First-principles data

Task: estimate the r²SCAN result for NiCu₂ (I4/mmm).
Answer: mean Fermi velocity ⟨v_F⟩ 5.048 10⁵ m/s

Task: estimate the HSE06 result for an ultrathin sheet of vanadium(III) oxychloride (under an in-plane biaxial strain of +1%).
Answer: magnetization M 0.67 μ_B/atom

Task: estimate the PET-OMat-S (machine-learned potential) result for Mn₂NiAuSb₂ (R3m).
Answer: V/N 19.8 Å³/atom

Task: estimate the PET-OMat-S (machine-learned potential) result for Cd₃SSeTe (P3m1) (remark: without LO-TO splitting).
Answer: highest optical phonon frequency at Γ 249 cm^-1